Calculated properties

formula & space group & system & functional & remark & result & lab value \\
\hline
In1 Mn2 Ta1 & P4/mmm & alternating spin-up and spin-down (110) planes & DFT-PBEsol & - & density 11.45 g/cm³; mean distance to the nearest neighbour 2.634 Å & - \\
Cl3 K1 Mg1 & Pm$\bar{3}$m & - & DFT-r2SCAN & - & density 2.300 g/cm³; mean distance to the nearest neighbour 2.689 Å; lattice constant a 4.967 Å; mean distance from the Mg site to its 6 nearest neighbours 2.484 Å & Cl3 K1 Mg1 (phase not stated): density 2.2 g/cm³ \\
Nb6 Re1 & R$\bar{3}$ & - & DFT-r2SCAN & - & density 10.15 g/cm³; mean distance to the nearest neighbour 2.762 Å; lattice constant a 12.06 Å; lattice constant c 2.896 Å; mean distance from the Re site to its 8 nearest neighbours 2.795 Å & - \\
ordered Mg$_{0.5}$Cd$_{0.5}$Y$_3$Si$_2$ & P4/mmm & - & DFT-PBEsol & - & density 4.808 g/cm³; mean distance to the nearest neighbour 3.037 Å; lattice constant a 3.622 Å; lattice constant c 20.60 Å; mean distance from the Si site to its 8 nearest neighbours 3.034 Å & - \\
Ni5 Ru4 & I4/mmm & - & DFT-r2SCAN & - & density 10.80 g/cm³; mean distance to the nearest neighbour 2.537 Å; lattice constant a 7.650 Å; lattice constant c 3.667 Å; mean distance from the Ni site to its 12 nearest neighbours 2.561 Å & - \\
Br6 K2 Ta1 & Fm$\bar{3}$m & uniaxial strain ε = -1.2% along [110] & DFT-r2SCAN & - & density 4.284 g/cm³; mean distance to the nearest neighbour 2.804 Å; shortest distance from K to its first shell of neighbours 3.662 Å; longest distance from K to its first shell of neighbours 3.711 Å; mean transverse strain 0.330 % & - \\
Bi1 In4 P3 & I$\bar{4}$2m & - & DFT-r2SCAN & - & density 5.557 g/cm³; mean distance to the nearest neighbour 2.605 Å; lattice constant a 6.112 Å; lattice constant c 12.18 Å; mean distance from the In site to its 4 nearest neighbours 2.648 Å & - \\
KNiRhCl6 & P-31m & - & DFT-PBEsol & - & density 3.026 g/cm³; mean distance to the nearest neighbour 2.408 Å; lattice constant a 6.117 Å; lattice constant c 14.00 Å & - \\
Ga1 Hg1 V1 Zn1 & Pmma & - & DFT-r2SCAN & - & density 10.22 g/cm³; mean distance to the nearest neighbour 2.675 Å & - \\
In1 Sn1 V6 & Pm$\bar{3}$ & - & DFT-r2SCAN & - & density 7.410 g/cm³; mean distance to the nearest neighbour 2.536 Å; lattice constant a 4.944 Å; mean distance from the V site to its 14 nearest neighbours 2.873 Å & - \\
ordered Na$_3$OCl$_{0.5}$Br$_{0.5}$ & Cmmm & - & DFT-r2SCAN & - & density 2.604 g/cm³; mean distance to the nearest neighbour 2.423 Å; lattice constant a 8.994 Å; lattice constant b 9.007 Å; lattice constant c 4.492 Å; mean distance from the Na site to its 2 nearest neighbours 2.250 Å & - \\
C$_3$H$_6$CrN$_2$O$_6$ & P2$_1$/m & - & r2SCAN+rVV10 & - & density 2.027 g/cm³; mean distance to the nearest neighbour 1.194 Å; lattice constant a 7.486 Å; lattice constant b 6.347 Å; lattice constant c 8.143 Å; β of the conventional cell 112.5 ° & - \\
CmPd$_3$ & Pm$\bar{3}$m & uniaxial strain ε = +1.5% along [110] & DFT-PBEsol & - & density 13.68 g/cm³; mean distance to the nearest neighbour 2.887 Å; shortest distance from Pd to its first shell of neighbours 2.887 Å; longest distance from Pd to its first shell of neighbours 2.935 Å; mean transverse strain -0.478 % & - \\
Mo1 Rh1 Ti2 & Fm$\bar{3}$m & - & DFT-r2SCAN & - & density 8.121 g/cm³; mean distance to the nearest neighbour 2.694 Å; lattice constant a 6.223 Å; mean distance from the Rh site to its 8 nearest neighbours 2.694 Å & - \\
Ir1 Ni3 Pt4 Si4 & Pm & - & DFT-r2SCAN & - & density 13.44 g/cm³; mean distance to the nearest neighbour 2.327 Å; lattice constant a 5.944 Å; lattice constant b 3.705 Å; lattice constant c 7.078 Å; β of the conventional cell 92.09 ° & - \\
Cu3TaSe4 & I-42m & - & DFT-r2SCAN & - & density 6.543 g/cm³; mean distance to the nearest neighbour 2.415 Å; lattice constant a 5.607 Å; lattice constant c 11.10 Å; mean distance from the Ta site to its 4 nearest neighbours 2.430 Å & - \\
Ba2CaF6 & I4/mmm & - & DFT-HSE06 & - & density 4.569 g/cm³; mean distance to the nearest neighbour 2.378 Å; lattice constant a 4.391 Å; mean distance from the Ca site to its 6 nearest neighbours 2.198 Å & - \\
Ge1 Pd2 V1 & I4/mmm & - & DFT-PBEsol & not the ground state & density 9.871 g/cm³; mean distance to the nearest neighbour 2.706 Å; lattice constant a 3.827 Å; lattice constant c 7.728 Å; mean distance from the Pd site to its 12 nearest neighbours 2.715 Å & - \\
Ta5VPd2 & P-4m2 & - & DFT-r2SCAN & - & density 14.44 g/cm³; mean distance to the nearest neighbour 2.626 Å; lattice constant a 5.143 Å; lattice constant c 5.079 Å; mean distance from the Pd site to its 12 nearest neighbours 2.863 Å & - \\
Co2 Ge1 P1 Sr1 & Cm & - & DFT-PBEsol & - & density 6.286 g/cm³; mean distance to the nearest neighbour 2.389 Å; lattice constant a 10.76 Å; lattice constant b 5.504 Å; lattice constant c 9.861 Å; β of the conventional cell 123.0 ° & - \\
AlTi2BiO6 & I4mm & - & DFT-r2SCAN & - & density 5.250 g/cm³; mean distance to the nearest neighbour 1.901 Å; lattice constant a 3.700 Å; lattice constant c 19.77 Å; mean distance from the Al site to its 5 nearest neighbours 1.895 Å & - \\
B4 Cr1 Nb4 Os1 & P4/m & - & DFT-r2SCAN & - & density 9.373 g/cm³; mean distance to the nearest neighbour 2.193 Å; lattice constant a 5.944 Å; lattice constant c 3.295 Å; mean distance from the Os site to its 12 nearest neighbours 2.649 Å & - \\
Ta1 W2 & Cmmm & - & DFT-r2SCAN & - & density 18.37 g/cm³; mean distance to the nearest neighbour 2.764 Å; lattice constant a 4.538 Å; lattice constant b 13.61 Å; lattice constant c 3.211 Å; mean distance from the W site to its 8 nearest neighbours 2.776 Å & - \\
Ge1 Ni1 & C2/m & - & DFT-r2SCAN & - & density 8.052 g/cm³; mean distance to the nearest neighbour 2.333 Å; lattice constant a 8.070 Å; lattice constant b 3.126 Å; lattice constant c 5.833 Å; β of the conventional cell 132.6 ° & - \\